First-principles data

MgHf3Pt2 in Pmc21 was studied in MACE-MPA-0 (machine-learned potential), where its Voigt–Reuss–Hill shear modulus equals 41.46 GPa, its VRH-averaged elastic modulus E equals 112.2 GPa, its Poisson's ratio (Voigt–Reuss–Hill average) equals 0.353, its longitudinal sound speed in the polycrystalline material equals 3.720 km s⁻¹, its S-wave velocity of the polycrystalline material equals 1.772 km s⁻¹ and its Debye temperature ΘD from the average sound velocity equals 218.9 K.
BaAl2Se2Te2 in #66 was studied in GGA-PBEsol, where its Voigt–Reuss–Hill shear modulus equals 13.87 GPa, its VRH-averaged elastic modulus E equals 35.37 GPa, its Poisson's ratio (Voigt–Reuss–Hill average) equals 0.275, its longitudinal sound speed in the polycrystalline material equals 3.127 km s⁻¹, its S-wave velocity of the polycrystalline material equals 1.742 km s⁻¹ and its Debye temperature ΘD from the average sound velocity equals 183.1 K.
Within EAM (force field), Pt3Pd2Cu in #164 is found to have a Voigt–Reuss–Hill shear modulus of 61.92 GPa, a VRH-averaged elastic modulus E of 171.1 GPa, a C11 of 362.7 GPa, a C12 of 212.5 GPa, a C13 of 181.2 GPa and a C33 of 310.8 GPa.
BaWFeP2 in #119 was studied in PET-OMat-S (machine-learned potential), where its Voigt–Reuss–Hill shear modulus equals 30.46 GPa, its VRH-averaged elastic modulus E equals 80.95 GPa, its C11 equals 107.0 GPa, its C12 equals 68.97 GPa, its C13 equals 65.70 GPa and its C33 equals 96.54 GPa.
Zr2Ru2IrRh3 in #69 was studied in MACE-MPA-0 (machine-learned potential), where its Voigt–Reuss–Hill shear modulus equals 99.11 GPa, its VRH-averaged elastic modulus E equals 258.3 GPa, its highest Γ-point phonon frequency of the simulation cell equals 201.4 cm⁻¹, its ZrRuIr2–ZrRuRh2 mixing energy (P4/mmm endmembers as reference) equals -1.268 meV per atom, its Poisson's ratio (Voigt–Reuss–Hill average) equals 0.303 and its longitudinal sound speed in the polycrystalline material equals 5.475 km s⁻¹.
CoNi2Zn in #123 was studied in PET-OMat-S (machine-learned potential), where its Voigt–Reuss–Hill shear modulus equals 76.91 GPa, its VRH-averaged elastic modulus E equals 201.0 GPa, its C11 equals 290.1 GPa, its C12 equals 80.40 GPa, its C13 equals 148.7 GPa and its C33 equals 225.1 GPa.
Within PET-OMat-S (machine-learned potential), Fe3Ni3Pd2 in #65 is found to have a Voigt–Reuss–Hill shear modulus of 79.27 GPa, a VRH-averaged elastic modulus E of 204.2 GPa, a highest Γ-point phonon frequency of the simulation cell of 261.6 cm⁻¹, a Fe3Pd5–Fe3Ni5 mixing energy (Cmmm endmembers as reference) of 27.59 meV per atom, a Poisson's ratio (Voigt–Reuss–Hill average) of 0.288 and a longitudinal sound speed in the polycrystalline material of 5.350 km s⁻¹.
LaYAu4 in #123 was studied in MACE-MPA-0 (machine-learned potential), where its Voigt–Reuss–Hill shear modulus equals 23.76 GPa, its VRH-averaged elastic modulus E equals 64.77 GPa, its C11 equals 104.6 GPa, its C12 equals 53.79 GPa, its C13 equals 64.85 GPa and its C33 equals 147.8 GPa.
Within PET-OMat-S (machine-learned potential), MgAgInS3 in #8 is found to have a Voigt–Reuss–Hill shear modulus of 15.88 GPa, a VRH-averaged elastic modulus E of 43.19 GPa, a highest Γ-point phonon frequency of the simulation cell of 348.5 cm⁻¹, a Poisson's ratio (Voigt–Reuss–Hill average) of 0.360, a longitudinal sound speed in the polycrystalline material of 4.327 km s⁻¹ and a S-wave velocity of the polycrystalline material of 2.025 km s⁻¹.
Rb2YScS4 in #164 was studied in PET-OMat-S (machine-learned potential), where its Voigt–Reuss–Hill shear modulus equals 26.81 GPa, its VRH-averaged elastic modulus E equals 67.01 GPa, its C11 equals 83.45 GPa, its C12 equals 28.49 GPa, its C13 equals 23.63 GPa and its C33 equals 83.49 GPa.
Ti3CuZn2CdSi2 in Amm2 was studied in PET-MAD-S 1.6 (machine-learned potential), where its Voigt–Reuss–Hill shear modulus equals 56.23 GPa, its VRH-averaged elastic modulus E equals 145.7 GPa, its highest Γ-point phonon frequency of the simulation cell equals 357.2 cm⁻¹, its Poisson's ratio (Voigt–Reuss–Hill average) equals 0.296, its longitudinal sound speed in the polycrystalline material equals 5.606 km s⁻¹ and its S-wave velocity of the polycrystalline material equals 3.019 km s⁻¹.
Within SevenNet-0 (machine-learned potential), Ta2Cr2MoFe in #12 is found to have a Voigt–Reuss–Hill shear modulus of 48.76 GPa, a VRH-averaged elastic modulus E of 135.8 GPa, a highest Γ-point phonon frequency of the simulation cell of 292.8 cm⁻¹, a Ta2Cr3Fe–Ta2Mo3Fe mixing energy (R-3m endmembers as reference) of 13.49 meV per atom, a Poisson's ratio (Voigt–Reuss–Hill average) of 0.393 and a longitudinal sound speed in the polycrystalline material of 4.832 km s⁻¹.
Within r²SCAN, Pb6Se5S in #189 is found to have a Voigt–Reuss–Hill shear modulus of 24.83 GPa, a VRH-averaged elastic modulus E of 64.09 GPa, a PbS–PbSe mixing energy (P63/mmc endmembers as reference) of 2.897 meV per atom, a Poisson's ratio (Voigt–Reuss–Hill average) of 0.291, a longitudinal sound speed in the polycrystalline material of 3.271 km s⁻¹ and a S-wave velocity of the polycrystalline material of 1.777 km s⁻¹.
Within GGA-PBEsol, C4N2H12Cl in P21/c is found to have a Voigt–Reuss–Hill shear modulus of 5.31 GPa, a VRH-averaged elastic modulus E of 13.64 GPa, a Poisson's ratio (Voigt–Reuss–Hill average) of 0.285, a longitudinal sound speed in the polycrystalline material of 3.725 km s⁻¹, a S-wave velocity of the polycrystalline material of 2.044 km s⁻¹ and a Debye temperature ΘD from the average sound velocity of 332.4 K.
Ba2GeO2S2 in P21/m was studied in MACE-MPA-0+D3(BJ) (machine-learned potential), where its Voigt–Reuss–Hill shear modulus equals 19.39 GPa, its VRH-averaged elastic modulus E equals 50.57 GPa, its Poisson's ratio (Voigt–Reuss–Hill average) equals 0.304, its longitudinal sound speed in the polycrystalline material equals 3.838 km s⁻¹, its S-wave velocity of the polycrystalline material equals 2.036 km s⁻¹ and its Debye temperature ΘD from the average sound velocity equals 240.0 K.
Within GGA-PBEsol, inverse perovskite Ba3PbO is found to have a Voigt–Reuss–Hill shear modulus of 26.95 GPa, a VRH-averaged elastic modulus E of 65.95 GPa, a C11 of 74.56 GPa, a C12 of 22.35 GPa, a C44 of 27.53 GPa and a Poisson's ratio (Voigt–Reuss–Hill average) of 0.224.
Within MACE-MPA-0 (machine-learned potential), La3RhO7 in Cmcm is found to have a Voigt–Reuss–Hill shear modulus of 48.00 GPa, a VRH-averaged elastic modulus E of 124.9 GPa, a highest Γ-point phonon frequency of the simulation cell of 539.7 cm⁻¹, a Poisson's ratio (Voigt–Reuss–Hill average) of 0.301, a longitudinal sound speed in the polycrystalline material of 5.071 km s⁻¹ and a S-wave velocity of the polycrystalline material of 2.706 km s⁻¹.
Within SevenNet-l3i5 (machine-learned potential), Zr2Ir2AlGa3 in #8 is found to have a Voigt–Reuss–Hill shear modulus of 15.40 GPa, a VRH-averaged elastic modulus E of 44.61 GPa, a highest Γ-point phonon frequency of the simulation cell of 318.7 cm⁻¹, a ZrIrGa2–ZrIrAl2 mixing energy (Cmcm endmembers as reference) of -10.83 meV per atom, a Poisson's ratio (Voigt–Reuss–Hill average) of 0.448 and a longitudinal sound speed in the polycrystalline material of 4.093 km s⁻¹.
Within r²SCAN, CsAg3Te2 in #12 is found to have a Voigt–Reuss–Hill shear modulus of 6.32 GPa, a VRH-averaged elastic modulus E of 16.06 GPa, a Poisson's ratio (Voigt–Reuss–Hill average) of 0.270, a longitudinal sound speed in the polycrystalline material of 2.005 km s⁻¹, a S-wave velocity of the polycrystalline material of 1.125 km s⁻¹ and a Debye temperature ΘD from the average sound velocity of 109.5 K.
Within r2SCAN+D3(BJ), TaNbCl6Br2 in #5 is found to have a Voigt–Reuss–Hill shear modulus of 9.49 GPa, a VRH-averaged elastic modulus E of 24.29 GPa, a NbCl3Br–TaCl3Br mixing energy (C2/m endmembers as reference) of -2.825 meV per atom and a Poisson's ratio (Voigt–Reuss–Hill average) of 0.280.
Within PET-MAD-S 1.6 (machine-learned potential), Fr2NiCl6 in #225 is found to have a Voigt–Reuss–Hill shear modulus of 7.79 GPa, a VRH-averaged elastic modulus E of 21.11 GPa, a C11 of 31.63 GPa, a C12 of 20.49 GPa, a C44 of 9.75 GPa and a Poisson's ratio (Voigt–Reuss–Hill average) of 0.355.
phi-AgIn2 was studied in PET-OMat-S (machine-learned potential), where its Voigt–Reuss–Hill shear modulus equals 8.68 GPa, its VRH-averaged elastic modulus E equals 24.60 GPa, its C11 equals 64.86 GPa, its C12 equals 41.98 GPa, its C13 equals 42.58 GPa and its C33 equals 65.10 GPa.
Within GGA-PBEsol, Cs2SrMgBr6 in #225 is found to have a Voigt–Reuss–Hill shear modulus of 11.08 GPa, a VRH-averaged elastic modulus E of 28.69 GPa, a C11 of 47.65 GPa and a C12 of 11.06 GPa.
Within MACE-MPA-0 (machine-learned potential), SrCa3Mg4 in #123 is found to have a Voigt–Reuss–Hill shear modulus of 14.78 GPa, a VRH-averaged elastic modulus E of 36.72 GPa, a C11 of 49.05 GPa, a C12 of 3.03 GPa, a C13 of 18.87 GPa and a C33 of 34.02 GPa.